Simulation summary

When tetragonal (P42/nmc) ZrO2 with Ba on 3.12% of the cation sites and compensating vacancies on 1.56% of the O sites (clamped to the polar phase's (111) plane at -1% biaxial strain, in its own lowest orientation, one quasi-random Zr31BaO63 cell) is calculated with r2SCAN+rVV10 (remark: not checked against measurements), the calculated band gap (counting any defect levels) is 4.42 eV.

We ran GGA-PBEsol on cation-codoped polar orthorhombic Hf0.5Zr0.5O2 containing Sc (6.25% of cation sites) and W (3.12% of cation sites) (stress-free, one quasi-random Zr15Hf14Sc2WO64 cell) (remark: not checked against measurements) and found that its calculated band gap (counting any defect levels) is 2.57 eV.

When cation-anion co-doped HfO2 (Nb on 12.5% of metal sites, N on 6.25% of anion sites) in the antipolar orthorhombic Pbca phase (stress-free, one quasi-random Hf28Nb4O60N4 cell) is calculated with GGA-PBEsol (remark: not checked against measurements), the calculated band gap (counting any defect levels) is 2.46 eV.

When orthorhombic perovskite SnSrO3 [Pnma] is calculated with r2SCAN+rVV10 (remark: this method missed its lab check), the calculated band gap is 2.67 eV. As measured, SnSrO3 (Pnma) has a band gap of 4.0 eV (approximate value).